Computed values

When CrSO6 [I4/mmm, tetragonal] (at p = 7.5 GPa) is calculated with DFT (PBE), the density of states within about 0.4 eV of the Fermi level is 0.589 states/eV per atom.
We ran DFT-LDA on HfTi7Si8 [Cm, monoclinic] ([010] axis strained uniaxially by -1.6%) and found that its density of states within about 0.4 eV of the Fermi level is 0.387 states/eV per atom, its energy relative to the unstrained cell is 2.828 meV/atom and its uniaxial stress, positive in tension is -3.631 GPa.
When BaSnO2S [P4/mmm, tetragonal] (at p = 2.5 GPa) is calculated with DFT (PBEsol), the volume is 17 Å³ per atom.
We ran HSE06 hybrid DFT on a 2D sheet of Al2SeS (biaxially strained in plane by -0.75%) and found that its computed band gap is 2.9 eV.